{"formula": "solid Hf(C12H28N2Si2)2 (C12H28N2Si2 has SMILES C[Si](C)(C)[N-]C1CCCCC1[N-][Si](C)(C)C)", "case": "molecular crystal, space group P31, 3 formula units per primitive cell, hypothetical packing copied from the Zr analogue", "xc": "r2SCAN-D4//rev-vdW-DF2", "remark": "the same calculation in rev-vdW-DF2 missed its lab check on differences between like compounds", "static sublimation energy (no vibrations) [kJ/mol]": 125.6, "sublimation enthalpy at 298 K (estimated as the static energy minus 2RT) [kJ/mol]": 120.6, "D4 dispersion part of the static sublimation energy [kJ/mol]": 98.3}
{"formula": "zinc-blende SiGe", "sg": "F-43m", "case": "vacancy of Ge next to interstitial O, an ordered alloy, net spin 1 μB at charge -1 and 0 μB at charge -2", "xc": "DD-r2SCAN", "remark": "the same atoms are lower as another defect", "transition level above valence band (-1/-2) [eV]": 0.83, "transition level below conduction band (-1/-2) [eV]": 0.27}